RPBE predicts that a single nickel adatom on rhodium (111) subjected to 1.5% in-plane biaxial compression (remark: not checked against measurements; functionals disagree on its spin) has a lowest hopping diffusion barrier of 0.143 eV.

RPBE predicts that a Na adatom on Ru(0001) (remark: the same calculation in r2SCAN+rVV10 missed its lab check on barriers) has a lowest hopping diffusion barrier of 0.010 eV.

RPBE gives a Ge adatom on Al(111) (remark: the same calculation in r2SCAN+rVV10 missed its lab check on barriers) a lowest hopping diffusion barrier of 0.050 eV.

rev-vdW-DF2 gives a single H adatom on monolayer MoSe2 (remark: the same calculation in r2SCAN+rVV10 missed its lab check on barriers) a lowest hopping diffusion barrier of 1.072 eV.

DFT (PBEsol) predicts that a Rh adatom on Mo(211) (remark: the same calculation in r2SCAN+rVV10 missed its lab check on barriers) has a lowest hopping diffusion barrier of 0.447 eV, an adatom migration barrier for hopping in the second most favorable direction of 1.661 eV and an activation barrier for atomic exchange between the adatom and the surface layer of 1.471 eV.

RPBE gives a Nb adatom on Cu(110) (remark: the same calculation in r2SCAN+rVV10 missed its lab check on barriers; the adatom is metastable, as it's lower once it enters or rearranges the surface; functionals disagree on its spin) a lowest hopping diffusion barrier of 0.147 eV, an adatom migration barrier for hopping in the second most favorable direction of 1.651 eV and an activation barrier for atomic exchange between the adatom and the surface layer of 0.109 eV.

HSE06//r2SCAN+rVV10 gives a single H atom adsorbed on monolayer 1T-PtS2 (remark: the same calculation in r2SCAN+rVV10 missed its lab check on barriers) a lowest hopping diffusion barrier of 0.931 eV.

r2SCAN+rVV10 predicts that a single Al adatom on monolayer WS2 (remark: this method missed its lab check on barriers) has a lowest hopping diffusion barrier of 0.163 eV.